r2SCAN+rVV10 gives one Pb atom on free-standing monolayer 1H-WS2 with two neighbouring S vacancies in the upper face (where it lands from below) an electrons lost by Pb according to Bader charge analysis of 0.69 e, a local magnetic moment on the Pb atom from Hirshfeld partitioning of 0.68 μ_B, a M_tot of 0.0 μ_B and a nearest-neighbor Pb–S distance of 2.74 Å.